1. Ti4Te5S in C2/m: DFT (r2SCAN) colour CIELAB (L*) 71, colour CIELAB (a*) 2, colour CIELAB (b*) 3, colour CIELAB (C*) 3